Computed values

crystal; space group; theory; remark; E_form [eV atom⁻¹]
ZnTi2Ge3; Amm2, No. 38; AM05; doubtful: it includes the strain energy of another functional's geometry; -0.47
NiTaSi; P-62m, No. 189; SevenNet-l3i5 (machine-learned potential); -; -0.64
Ga2MoNb2; P4/mbm, No. 127; DFT-HSE06; doubtful: it includes the strain energy of another functional's geometry; -0.35
ZrHf2CN2; Immm, No. 71; DFT-PBEsol; -; -1.64